Simulation summary

r2SCAN on HSE06 geometries gives the Zn_Al–Li_Al pair in 2H-AlN (charge 0, spin 3/2, about Cs symmetry, nucleus: N with 3 Al at 1.89 to 1.92 Å and 1 Li at 2.13 Å, with the most spin, mean of 2 alike) (remark: in a test radical the isotropic part was over 25% off the all-electron value) an isotropic hyperfine parameter A_iso of ¹⁴N of 13.0 MHz and a ¹⁴N anisotropic hyperfine constant b (A∥ = a + 2b) of 10.8 MHz.
DFT (r2SCAN) predicts that an O atom (bonded to 3 In and 1 Zn; 2.78 Å from the defect) (the lower in shift of 2 such) at an O vacancy (charge 0; the missing O was bonded to 3 In; nearest metals In at 1.5 Å, In at 1.9 Å, In at 2.7 Å, In at 2.8 Å and Zn at 2.9 Å) in a-InZnO (In:Zn = 5:1) (remark: not checked against measurements; a learned potential made the glass; with the core hole its sign may differ) has an initial-state O 1s core-level binding energy shift relative to the O average in the defect-free film of 0.08 eV and an initial-state oxygen 1s core-electron binding energy minus that of the same atom without the defect of 0.30 eV.
binary-encounter-Bethe (BEB) theory on G0W0 levels//ωB97X-D3(BJ) predicts that gaseous GaOBr (name: bromooxogallium) (remark: not checked against measurements) has a 12 eV total electron ionisation (EI) cross-section of 0.270 Å², a 15 eV total electron ionisation (EI) cross-section of 1.45 Å², a 20 eV total electron ionisation (EI) cross-section of 3.48 Å², a 30 eV total electron ionisation (EI) cross-section of 6.00 Å², a 50 eV total electron ionisation (EI) cross-section of 8.10 Å² and a 70 eV total electron ionisation (EI) cross-section of 8.57 Å².
r2SCAN+rVV10 predicts that the band of the Si-O stretch of OH bonded to Hf and Si (2 modes per cell) at the reacting site after the step O-H* + HfCl4 → O-HfCl3* + HCl on α-quartz SiO2(10-10) with 7.6 vicinal silanols per nm² (1.3 nm² cell) (remark: the product may have lower forms) has a mean bond distance of the stretching bonds of 1.644 Å and a Cartesian harmonic force constant k coupling the two atoms along their bond of 22.9 eV/Å².
r2SCAN on HSE06 geometries gives Pt on Ga's site in wurtzite GaN (P63mc) (charge +1, spin 1, about Cs symmetry, nucleus: Pt with 4 N at 1.99 to 2.11 Å, part of the defect and with the most spin) (remark: the ground state is unsure) an integrated spin magnetization in the atom's Voronoi volume of 0.888 electrons.
LAK with a full core hole on r2SCAN geometries predicts that an O atom (neighbours Ga at 1.90 Å (which has 4 O), Ga at 1.93 Å (4 O), Ga at 2.12 Å (5 O), In at 2.20 Å (6 O)) in amorphous In-Ga oxide (In:Ga = 1:5) (defect-free, quenched sample 7, 1 eV broadening, energy scale calibrated to ZnO's measured peak) (remark: not checked against measurements; a learned potential made the glass) has a σ_peak (O K-edge absorption, 1st of 2 peaks) of 1.43 Mb and an oxygen K-edge photoabsorption cross section at peak 2 of 2 of 0.89 Mb.
RPBE on r2SCAN geometries gives the Ir_C defect in ZrC (Fm-3m) (remark: not checked against measurements) a solution energy of Ir relative to bulk Ir and diamond of 4.79 eV.
DFT (r2SCAN) gives H diffusion along the Σ9 (114)[1-10] STGB in fcc Rh (remark: this method missed its lab check) a substitutional H energy relative to the most stable H site there of 1.14 eV and an energy of the H interstitial relative to the lowest-energy H configuration there of 0.00 eV.
transition-state theory with Eckart tunneling on r2SCAN-D4//ωB97X-D3(BJ) predicts that the reaction of NbF5 with CH3CH2OH to form Nb(CH3CH2O)F4 and HF in the gas phase (remark: the same calculation in ωB97M-V missed its lab check on rates; overstated, as the saddle lies below the reactants) has a log10 k_HPL at 100 °C (k in cm³/molecule/s) of -12.9, a log10 k_HPL at 200 °C (k in cm³/molecule/s) of -13.3, a log10 k_HPL at 300 °C (k in cm³/molecule/s) of -13.5 and a log10 k_HPL at 400 °C (k in cm³/molecule/s) of -13.6.
DFT (r2SCAN) predicts that the Y_Ti–Al_Ti pair in anatase TiO2 (I4_1/amd) (in the q = -2 charge state) has a Bader effective charge of an individual O atom at a distance of 1.2 Å from the defect center of -1.31 e, a Bader effective charge of an individual O atom at a distance of 1.4 Å from the defect center of -1.28 e, an O Bader charge (mean of 2 atoms, 2.6 Å from defect centre) of -1.26 e, an O Bader charge (mean of 2 atoms, 2.9 Å from defect centre) of -1.20 e, a Bader effective charge of an individual O atom at a distance of 3.0 Å from the defect center of -1.24 e and a Ti Bader charge (mean of 2 atoms, 3.0 Å from defect centre) of 2.30 e.
DD-PBE0 on HSE06 geometries gives the V_Ga–As_Ga pair in zincblende GaAs (F-43m) (charge 0, spin 1/2, about C1 symmetry, nucleus: As with 4 Ga at 2.45 to 2.48 Å, 4.05 Å from the atom with the most spin) (remark: probably depends on the cell's size) a ⁷⁵As NQCC of 12.1 MHz and an integrated spin magnetization in the atom's Voronoi volume of 0.047 electrons.
rev-vdW-DF2 gives the TS geometry for migration of atomic fluorine into the ZrSi2(021) surface terminated by Si (axes c < a < b, the most weakly bound atom of an adsorbed layer of 4.9 F atoms/nm² (3 per cell), with the others left on the surface, between its most stable site on the surface and that up to 2.58 Å deep) (remark: the saddle leads to a state with another adatom moved) a magnitude of the largest host-atom displacement from all F in the simulation cell of 0.84 Å and an E_strain of the host lattice (whole cell, due to all F atoms) of 1.89 eV.
binary-encounter-Bethe (BEB) theory on G0W0 levels//ωB97X-D3(BJ) predicts that gaseous SBr (name: sulfur monobromide) (remark: not checked against measurements) has a 10 eV total electron ionisation (EI) cross-section of 0.0769 Å², a 12 eV total electron ionisation (EI) cross-section of 0.563 Å², a 15 eV total electron ionisation (EI) cross-section of 1.81 Å², a 20 eV total electron ionisation (EI) cross-section of 3.86 Å², a 30 eV total electron ionisation (EI) cross-section of 6.34 Å² and a 50 eV total electron ionisation (EI) cross-section of 7.96 Å².
r2SCAN+rVV10//rev-vdW-DF2 predicts that the reaction Al(CH3)3* → Al(CH3)2* + CH3* on Al-terminated RuAl(100) precovered with 1.9 tmm per nm² (1.07 nm² cell, tmm: trimethylenemethane) (remark: the same calculation in rev-vdW-DF2 missed its lab check on clean surfaces' barriers) has a reverse reaction barrier with respect to separately adsorbed products of 0.74 eV.
DFT (r2SCAN) predicts that the I_i defect in Al3Ni2 (P-3m1) (alternative low-energy site, I kicks out a host Al atom and occupies its site, coordinated by 5 Ni and 6 Al, 0.28 Å from the nearest ideal Al position, with host Al displaced off-lattice) (remark: not checked against measurements; the lowest interstitial has a host atom off its site, which may take a high barrier to reach) has an energy relative to the most stable r2SCAN site (I with 6 Ni and 6 Al neighbors, host Al displaced off the lattice sites) excluding zero-point energy of 0.21 eV.
LDA on PBEsol geometries gives Ga randomly substituted for Ta in Ta (Im-3m) (12.0 for every 100 atomic sites of the perfect crystal) a density of states at the Fermi level of 0.99 states/(eV atom).
r2SCAN+rVV10 with HSE06 band edges predicts that interstitial Co in Al4Sb3As (P-43m) (an ordered alloy) (remark: a lower state may be missing; spin-orbit coupling matters here, and is left out; less sure for a partly filled d or f shell) has a charge-state transition level (0/+) referenced to the VBM of 1.38 eV and a donor ionization energy (0/+) of 0.04 eV.
HSE06 on r2SCAN geometries gives the F-43m InAs host with mercury incorporated at 3.12% of the indium lattice positions (5.6×10²⁰ cm⁻³) (without spin-orbit coupling, r2SCAN+rVV10 cell size and shape kept as before doping, periodically spaced neutral dopants) (remark: not checked against measurements) an ε_v − ε_F for the undoped host with a jellium background at matched hole concentration of 0.193 eV.
r2SCAN+rVV10 gives a 6-layer stack of MoS2 in AbA BcB CaC AbA CaC BcB stacking (stacking written from the bottom layer up, anion sites capitalized) (remark: not checked against measurements) a valence band edge E_v at the zone centre relative to the vacuum above the top surface of -5.435 eV, a fraction of the VBM state localized on layer 1 from the bottom of 1 %, a fraction of the VBM state localized on layer 2 from the bottom of 8 %, a fraction of the VBM state localized on layer 3 from the bottom of 27 %, a fraction of the VBM state localized on layer 4 from the bottom of 41 % and a fraction of the VBM state localized on layer 5 from the bottom of 21 %.
DFT (r2SCAN) predicts that an extra P atom in amorphous Cu50Ta50 (relaxed from the largest voids, mean over sites) (remark: not checked against measurements; a learned potential made the glass) has an incorporation energy with respect to bulk P of -1.36 eV.
ωB97M-V//ωB97X-D3(BJ) predicts that the reactant complex of the gas-phase protolysis MoH2Cp2 + H2O2 → MoH(OOH)Cp2 + H2 (2S+1 = 1) (remark: not checked against measurements) has an enthalpy change from the free reactants at 298 K of -34.0 kJ/mol.
DFT-PBEsol gives the band of the bend of OH bonded to three La (the 4th highest in wavenumber of 4 such; one mode per cell) at the reacting site after the step O-H* + O-HfCl3* → (O)2HfCl2* + HCl (earlier: HfCl4 binds at O-H and loses Cl as HCl) on hydroxylated h-La2O3(0001) slab carrying 10.0 OH groups per nm² (cell covering 1.2 square nanometres) (remark: not checked against measurements; one of several forms of this termination; the product may have lower forms; less sure, as it couples to atoms that were held; rough, from few k-points) an IR intensity per cell summed over both in-plane directions of 180 km/mol.
DFT-PBEsol gives LiF (Fm-3m) (under uniaxial tension along [111], all other stress components relaxed) (remark: the same calculation in r2SCAN missed its lab check; in r2SCAN an instability sets in before the peak) an ideal tensile strength (first maximum of the true stress) of 36.1 GPa.
HISS predicts that an O vacancy near the interface of amorphous La2O3 on amorphous HfO2 (3.5 Å into the amorphous La2O3 from interface 1, at a site bonded to 4 La, Fermi level at the VBM of amorphous La2O3, against O2 molecules) (remark: one site in one model; includes a wider rearrangement of the stack; not converged with the cell's size; not checked against measurements) has a formation energy of the +1 charge state of 1.65 eV, a formation energy of the 0 charge state of 6.13 eV, a formation energy of the -1 charge state of 11.29 eV and a formation energy of the -2 charge state of 16.16 eV.
r2SCAN+rVV10 gives a free-standing (110) film of 2 cation layers cut from tetragonal (P42/nmc) HfO2 (indexed on a 3.6 × 3.6 × 5.2 Å cell, in-plane lattice relaxed, with areas as cut, bare) (remark: not checked against measurements; the film left that phase as it relaxed, and what it became depends on the search) a cation Bader charge averaged over cation layer 1 on both sides (layer 1 = outermost) of 2.58 e.
rev-vdW-DF2 predicts that the reaction Ru(CH3)Cp(CO)2* → RuCp(CO)2* + CH3* on Ru(0001) precovered with 10.1 O per nm² (1.59 nm² of surface per periodic cell) (remark: this method missed its lab check on clean surfaces' barriers; any barrier to entering the layer is left out) has a transition-state level on the energy profile, with the gas-phase reactant as zero of -0.07 eV.
LAK on r2SCAN geometries gives an O atom (bonded to 4 In at 2.12 to 2.22 Å) in amorphous In-Zn oxide (In:Zn = 1:1) (defect-free, quenched sample 6) (remark: such values missed their lab check; a learned potential made the glass) a ¹⁷O quadrupole coupling constant (C_Q) of -1.77 MHz.
B3LYP-D4/C-PCM predicts that the second transition state for Si-N bond cleavage in the silicon nitride cluster model Si(OH)3-NH2 by NH3 in water (3 further explicit waters, etchant at 1 mol/L, associative path; at this point: Si-N breaks) has a Si(central)–N(leaving) bond length of 2.621 Å and an imag. freq. (abs. value) of 78 cm-1.
DFT (r2SCAN) predicts that an In atom (bonded to 6 O; 3.85 Å from the defect) at an O vacancy with one H 2.1 Å away (charge -1; as H on metal; the missing O was bonded to 3 In; the metals nearest to the vacant site are In at 1.6 Å, In at 1.8 Å, In at 2.1 Å, In at 3.6 Å and In at 3.8 Å) in amorphous In2O3 (remark: such values missed their lab check, which had only other elements; a learned potential made the glass; it may ionize in a larger cell; metals trap two of the electrons, and in HSE06 such forms are almost never as stable as charge +1) has a C_Q(¹¹⁵In) of -138 MHz and a quadrupole asymmetry parameter η of 0.65.
PBEsol + Kubo-Greenwood predicts that anti-site disordering in Al3Zr4 (P6/mmm) (degree of long-range order η = 0.75, 1 for perfect order, 0 for a random alloy, no lattice vibrations, isotropic average) (remark: not checked against measurements) has a ρ_res of 150 μΩ·cm.
DFT (r2SCAN) predicts that N diffusion along the coincidence interface of Mo(001) with TiN(001) (near-coincidence 8:9 cell, rotated through 45°, TiN layer under -0.7% and -0.7% in-plane strain) (remark: this method missed its lab check; an idealized interface) has a substitutional N energy relative to the most stable N site there of 0.00 eV and an energy of the N interstitial relative to the lowest-energy N configuration there of 0.10 eV.
optB88-vdW on rev-vdW-DF2 geometries predicts that an ordered monolayer of the amine C8H19N (R-NH2 → RNH2*, R = octyl) on bare Ag(111) (4.63 molecules per nm², 1 per cell) (remark: this kind of calculation missed its lab check; such changes were mostly too negative; noisy by about 0.05 eV) has a ΔΦ of -2.47 eV.